Compound  Symmetry  Case  Theory  Remark  Ionisation energy [eV]
NbSe2I2  -  neutral Se vacancy (site 1 of 2) in a sheet, 30-atom cell  SCAN+rVV10  doubtful  5.45
Ga4Se3S  Pmc21  sheet, 2 layers  rVV10  doubtful  5.80
TiVO4 (titanium vanadium oxide)  -  film, in (010) orientation,, t_film ≈ 8 Å, surface ∥ parent {100}_tet  r2SCAN  doubtful  4.77
(100)-oriented Ba2Sr2P2O surface  I4/mmm, no. 139  4.8 Å thick layer  r2SCAN  -  2.29
Y2ScIn3Se6 (yttrium scandium indium selenide)  C2/m, no. 12  (010) face, 6.0 Å thick layer  HISS  -  4.17
RhSnTe (rhodium tin telluride)  P21/c, no. 14  (010) face, 9.9 Å thick layer  HISS+SOC  doubtful: the k-points may have missed a band edge, or a crossing of bands  4.94
SrGe2I6  -  neutral vacant I site (next to 3 Ge) in a sheet, supercell of 27 atoms  PBEsol  -  4.49
PbMn2O6 (lead manganese oxide)  P-31m, no. 162  (11-20) face, 4.9 Å thick layer  HSE12s  not the ground state; doubtful: this k-mesh is coarse for a metal  8.04
ScTlGeCl6  -  film, in (11-20) orientation,, slab thickness of about 10 Å, indexed in the ordered cell, Cl atoms nearest the surface replaced with I  HSE06  -  7.10
(010)-oriented Mg6SSe5 surface  C2/m, no. 12  11.5 Å thick layer  GAM  -  5.07
CaZrO3  Cmcm  (010) surface, 15.5 Å film  TASK  -  2.71
CaSn2S5 (calcium tin sulfide)  P-1, no. 2  (010) face, 12.8 Å thick layer  vdW-DF  -  5.98
MgCuInTe3  Cm  (010) surface, 8.9 Å film  LDA  -  5.19
(100)-oriented AgCu2PSe4 surface  I-42m, no. 121  14.3 Å thick layer  MS0  -  5.43
BaTiS4 (barium titanium sulfide)  C2/c, no. 15  (001) face, 11.1 Å thick layer  r2SCAN  -  5.45
FrLuSe2 (francium lutetium selenide)  -  film, in (11-20) orientation,, slab thickness of about 8 Å, indexed in the ordered cell, Fr atoms nearest the surface replaced with Tl  PBEsol  -  5.01
ZrSe2Cl2  C2/m, no. 12  freestanding sheet, thickness 1 layer  HSE12  -  6.69
(100)-oriented ordered Hg0.6Zn0.4Te surface  I-4m2, no. 119  4.5 Å thick layer  HSE06  -  5.50
AlBiS2 (aluminum bismuth sulfide)  P2/c, no. 13  (110) face, 9.6 Å thick layer  HSE06  -  5.52
Y3CuO6 (yttrium copper oxide)  P-1, no. 2  (110) face, 11.5 Å thick layer  HISS  -  7.19
(110)-oriented ordered Sn0.25Si0.25Ge0.5 surface  Imm2, no. 44  H-terminated 7.8 Å slab  vdW-DF  -  4.99
Y2CF2  -  film, in (11-20) orientation,, slab thickness of about 7 Å, indexed in the ordered cell, Y atoms nearest the surface replaced with Sc  PBEsol  -  3.96
scandium(III) telluride (Sc2Te3)  Fddd, no. 70  (100) face, 4.1 Å thick layer  HSEsol  -  5.57
Cs3RbNa2As2  P3m1  (11-20) surface, 8.1 Å film  MS-B86bl  -  1.98